DFT results

Task: estimate the GGA-PBEsol result for VCu₄Ru₄ (space group I4/mmm, No. 139) (remark: doubtful: the cell and its end members may not have kept one structure).
Answer: energy of mixing from VRu8 and VCu8 in the I4/mmm structure 68.58 meV/atom